Simulation summary

r2SCAN+rVV10 gives Sn-119 Moessbauer spectrometry of orthorhombic Sn3SbSe2 (Pnma) an average isomer shift relative to CaSnO3 or SnO2 of 3.19 mm/s.

r2SCAN predicts that orthorhombic Y2PtAu3 (Pmm2) has a density of states at the Fermi level with spin-orbit coupling of 0.64 per eV per atom.